First-principles data

Task: estimate the r²SCAN+D4 result for YB (space group R3̄m, rhombohedral).
Answer: net spin moment 0.00 μ_B/atom